DFT results

CSe$_{2}$ (P4$_{2}$/mnm, No. 136) (P = 3 GPa) was studied in LDA, where its mean electron effective mass equals 0.48 electron masses.